Computed values

HSE12s run on tetragonal Ga5NiLu in P4/mmm finished: calculated energy band gap = 0.00 eV
PBEsol+DMFT run on rhombohedral VNiLa2O6 in R-3 (remark: not the ground state) finished: maximum long-time d-shell magnetic moment in the paramagnetic phase = 1.847 μ_B, max. instantaneous d moment = 1.897 μ_B